Task: estimate the ωB97X-D3(BJ) result for the product complex of the gas-phase silylation TiCpCl3 + SiH4 → Ti(SiH3)Cl3 + CpH (singlet).
Answer: S − ΣS(free reactants) at 298 K, 1 bar -119.4 J/(mol K) and Hirshfeld charge of the first reactant fragment -0.02 e

Q: What does HSE06 on r²SCAN geometries give for an O atom (bonded to 1 In, 1 Ga and 1 Zn; 3.84 Å from the defect) at an O vacancy holding one H (charge +1; as H on metal; the missing O was bonded to 2 In and 2 Zn; nearest metals In at 1.9 Å, In at 2.4 Å, Zn at 2.8 Å, Zn at 2.8 Å and Zn at 3.0 Å) in InGaZnO4 quenched into the amorphous state at 270 K ps⁻¹ (remark: such values missed their lab check; a learned potential made the glass)?
A: The ¹⁷O quadrupolar coupling constant C_Q is 4.71 MHz.

Q: What does DFT (r2SCAN) give for the C–O complex (C_N–O_N) in AlN (aluminium nitride) (in its lowest form at each charge) (remark: the pair may not be bound; not checked against measurements)?
A: The relaxation volume in charge state +2 with the Fermi level at the valence band maximum is 4.3 Å3, the charge-state +2 relaxation volume, Fermi level pinned to the conduction band edge is 17.8 Å3, the biaxial strain coefficient of the formation energy ((001) plane, tensile strain positive) in charge state +2, Fermi energy at the valence-band maximum is 71 meV/%, the minimum ∂E_form/∂ε over orientations, uniaxial tension along [100] with lateral relaxation, charge state +2, Fermi level at E_v is 0 meV/% and the maximum strain derivative of the defect formation energy over orientations, uniaxial tension along [100], charge state +2, Fermi level at the VBM is 62 meV/%.

Task: estimate the r²SCAN+rVV10 result for a free-standing (111) film of 8 cation layers cut from polar orthorhombic (Pca21) HfO2 (polar axis c, in-plane lattice relaxed, with areas as cut, bare) (remark: not checked against measurements).
Answer: average bond length in cation layer 7 from the positive polar surface 2.120 angstrom and average bond length in cation layer 8 from the positive polar surface 2.102 angstrom

Task: estimate the rev-vdW-DF2 result for c-C(CH2CH3)(O)CHCHCHCH/Ru(10-15).
Answer: Bader charge on the adsorbate (net) -0.82 e, ΔΦ upon adsorption (1 adsorbate per 1.35 nm²) -0.58 eV and harmonic ν_max of the adsorbate 3106 1/cm

Task: estimate the ωB97M-V//ωB97X-D3(BJ) result for gaseous SiOF (name: fluorooxosilicon).
Answer: Si 3s character of the excess-electron orbital in the relaxed anion 35 %, O 2p character of the excess-electron orbital in the relaxed anion 34 %, Si 3p character of the excess-electron orbital in the relaxed anion 16 %, F 2p character of the excess-electron orbital in the relaxed anion 6 %, added-electron orbital character not attributable to occupied free-atom shells (geometry-optimized anion) 7 % and r_rms of the extra electron's orbital in the relaxed anion 1.7 angstrom

Q: What does transition-state theory on r²SCAN+rVV10 give for the reaction [C2H5O]* + MoO2Cl2 → Cl* + [C2H5O]MoO2Cl at a full inhibitor layer of ethanol (bound by EtOH → C2H5O* + ½ H2; 5.4 per nm²) on bare Co(0001) (1.47 nm² cell, gas at 10 Pa) (remark: not checked against measurements; the separated products may be too high; with estimated vibrations)?
A: The Arrhenius activation energy for product desorption into the gas phase at 400 °C is 1.73 eV, the log10 of the product desorption prefactor in s⁻¹ (400 °C) is 18.4 and the common logarithm of k_des in s⁻¹ for the volatile product at 400 °C is 5.4.

Q: What does r²SCAN+rVV10 give for AlCl3 adsorbed on TiN(111), with a full layer of O in the places of the next N (coverage 1.08 per nm², intact) (remark: not checked against measurements; an idealized termination; a bond of the surface opens)?
A: The adsorption energy with respect to 1/2 Al2Cl6(g) is -0.84 eV.

Q: What does hybrid DFT (HSE06) give for an Al-on-Hf substitution (Al_Hf) in ordered Hf0.5Zr0.5O2 (Pc, #7) (polar orthorhombic phase, Hf and Zr in alternate (001) planes, charge 0, spin 1/2, about C1 symmetry, nucleus: Hf with 7 O at 2.01 to 2.44 Å, 2.44 Å from the atom with the most spin) (remark: a lower, rearranged state exists)?
A: The net spin within the atom's Voronoi cell is -0.008 electrons and the integrated d spin density inside the atomic PAW sphere is -0.007 electrons.

Q: What does dielectric-dependent range-separated hybrid r²SCAN give for interstitial W inside the layer in free-standing monolayer WSe2 (2H) under 4% biaxial tension?
A: The q at E_F = E_VBM + E_g/2 is 0.00 e, the most positive stable charge state is 1 e and the lowest stable charge state is -1 e.

Task: estimate the HSE06 on r²SCAN geometries result for an In atom (bonded to 6 O; 3.98 Å from the defect) at interstitial H (charge +1; as a hydroxyl; nearest metals Zn at 2.3 Å, Ga at 2.5 Å, Zn at 2.5 Å, In at 2.6 Å and Zn at 2.9 Å) in In-Ga-Zn oxide (amorphous, 1:1:4 metal atomic ratio) (remark: such values missed their lab check, which had only other elements; a learned potential made the glass; includes a lasting rearrangement of the glass).
Answer: indium-115 quadrupolar coupling C_Q -360 MHz

Q: What does harmonic transition-state theory on r²SCAN+rVV10//rev-vdW-DF2 give for the reaction of adsorbed TaCl2 with adsorbed H to form adsorbed TaCl and adsorbed HCl on the Si-terminated (10-12) facet of TaSi2 (remark: the same calculation in rev-vdW-DF2 missed its lab check on barriers)?
A: The log10 of the forward rate constant in s⁻¹ at 200 °C, per site at unit coverages is -3.4, the log10 of the forward rate constant in s⁻¹ at 300 °C, per site at unit coverages is -0.4, the log10 of the forward rate constant in s⁻¹ at 400 °C, per site at unit coverages is 1.6 and the log10(k_rev/s⁻¹) at 300 °C, per site at unit coverages is 10.7.

Q: What does DFT (r2SCAN) give for a Ga atom (bonded to 4 O at 1.82 to 1.93 Å) in a-In-Ga-O (cation ratio In:Ga = 3:1) (defect-free, quenched sample 3) (remark: such values missed their lab check; a learned potential made the glass; the sign means little, as η is near 1)?
A: The quadrupole interaction constant C_Q of the ⁷¹Ga nucleus is 17.0 MHz and the asymmetry η_Q of the quadrupole coupling tensor is 0.92.

Q: What does DLPNO-CCSD(T)/CBS//B3LYP-D4 plus ωB97M-V/SMD solvation give for the HF-aided breaking of the Si-Cl bond of SiCl2(OH)-Cl by H2O under aqueous conditions (3 further explicit waters, etchant at 1 mol/L, associative path) (remark: this method missed its lab check)?
A: The Gibbs free energy of association of the separated reactants into the reactant complex at 25 °C is 32.9 kJ/mol, the Gibbs free energy of the first transition state (Si-O bond formation and H transfer) relative to the separated reactants at 25 °C is 57.4 kJ/mol, the free-energy difference at 25 °C (first intermediate, an adduct, minus separated reactants) is 36.5 kJ/mol, the ΔG(TS2, 2 H transfers) vs. separated reactants at 25 °C is 47.2 kJ/mol, the ΔG(IM2) relative to isolated reactants (adduct, T = 25 °C) is 25.0 kJ/mol and the ΔG‡ for Si-Cl cleavage with H transfer via TS3 measured from the separated reactants at 25 °C is 36.0 kJ/mol.

Task: estimate the rev-vdW-DF2 result for a 3-atom Rh cluster on the bare, p(2×2)-reconstructed Si(100) surface with buckled dimers (lowest form found, including any reaction with the surface) (remark: the same calculation in r2SCAN+rVV10 missed its lab check; an atom lies within the surface; it reacts with the surface, and a lower structure may well be missing).
Answer: binding energy per atom relative to isolated adatoms (positive = bound) 0.76 eV, energy per atom relative to the bulk metal -0.23 eV and E_bind per atom, free-atom reference (positive = stable) 6.34 eV

Q: What does HSE06 ΔSCF give for an O atom (bonded to 3 Hf at 2.04 to 2.15 Å; 1.3 Å into the amorphous Hf0.5Zr0.5O2 from the SiO2/Hf0.5Zr0.5O2 interface nearest the channel's lower face) in a stack of Hf0.5Zr0.5O2/SiO2 on Si(001) (remark: atoms' shifts narrowly missed their lab check; one small model of the interface; includes this model's interface dipole)?
A: The ΔBE(O 1s) vs. the interior mean of the a-SiO2 on the channel's top surface is -1.32 eV.

Q: What does r²SCAN+rVV10 give for SiH4 on β-Si3N4(0001) (6.0 Cl/nm², 6.0 NH/nm²) (coverage 0.67 per nm², intact) (remark: not checked against measurements)?
A: The energy of adsorption, negative when adsorption is favorable is -0.14 eV.

Task: estimate the r²SCAN + spin-orbit coupling + Boltzmann transport with a constant mean free path result for fluorite-type PtSn2 (r2SCAN structure) (remark: not checked against measurements).
Answer: transverse orbital magnetoresistance Δρ/ρ at Bλ = 100 T nm (averaged over three axes) 0.97 %, transverse orbital magnetoresistance Δρ/ρ at Bλ = 1000 T nm (averaged over three axes) 35 %, three-axis-averaged longitudinal orbital magnetoresistance at Bλ = 100 T·nm 0.39 % and three-axis-averaged longitudinal orbital magnetoresistance at Bλ = 1000 T·nm 8.2 %

Task: estimate the DFT (r2SCAN) result for an Al-on-C substitution (Al_C) in 3C-carborundum (F-43m, #216) (remark: the spin is unsure).
Answer: Al site-projected magnetic moment inside the PAW augmentation sphere, defect charge +4 0.03 Bohr magnetons, Al site-projected magnetic moment inside the PAW augmentation sphere, defect charge +3 0.07 Bohr magnetons, Al site-projected magnetic moment inside the PAW augmentation sphere, defect charge +1 0.20 Bohr magnetons and Al site-projected magnetic moment inside the PAW augmentation sphere, defect charge 0 0.10 Bohr magnetons

Task: estimate the harmonic transition-state theory on rev-vdW-DF2 result for *WO2Br → *WO2 + *Br over W(110) (remark: this method missed its lab check on barriers; an earlier saddle may be higher).
Answer: log10 of the forward rate constant in s⁻¹ at 200 °C 8.9, log10 of the forward rate constant in s⁻¹ at 300 °C 9.5, log10 of the forward rate constant in s⁻¹ at 400 °C 9.9 and log10(k_rev/s⁻¹) at 300 °C, per site at unit coverages 3.8

Q: What does PBE0-D3(BJ)//ωB97X-D3(BJ) give for the gas-phase dissociation AlH(NMe2)2 → AlH(NMe2) + NMe2 (remark: not checked against measurements)?
A: The dissociation energy at 0 K is 3.68 eV.

Q: What does DFT (PBEsol) give for perovskite SrTiO3:Ba (1 Ba_Sr per 4 f.u.) ((001) film at -1% biaxial strain, space group P4mm, pseudocubic axes a ≤ b) (remark: not checked against measurements; for one orientation of the dopants; its symmetry isn't settled)?
A: The cell parameter a is 3.879 angstrom, the b lattice parameter is 3.879 angstrom, the unit cell parameter c is 3.965 angstrom, the V per formula unit is 59.66 Å3 and the average M–X–M angle between connected octahedra is 175.2 °.

Task: estimate the HSE06 on r²SCAN+rVV10 geometries result for the head-to-tail 90° domain wall on (101) in polar orthorhombic (Pca21) Hf0.5Zr0.5O2 (a twin that exchanges a and c, by the operation (c,b,a), cations ordered in planes that alternate along b) (remark: not checked against measurements).
Answer: calculated band-gap energy (of a single domain, on the supercell's k-mesh) 5.69 eV, calculated band-gap energy (with the walls, on the supercell's k-mesh) 5.62 eV, valence-band edge shift with respect to the single domain 0.02 eV, E_c − E_c(single domain) -0.04 eV and size of the potential step across the wall 0.22 eV

Task: estimate the r²SCAN + a Boltzmann size-effect model result for L10 PtCd ((100) top surface, current along [010], single crystal with fully diffuse surfaces) (remark: not checked against measurements; its bulk resistivity comes from a calculation that missed its lab check).
Answer: electrical resistivity at T = 295 K for a square cross-section interconnect line with 5 nm width 36.6 micro-ohm cm, electrical resistivity at T = 295 K for a square cross-section interconnect line with 10 nm width 20.8 micro-ohm cm and electrical resistivity at T = 295 K for a square cross-section interconnect line with 20 nm width 12.6 micro-ohm cm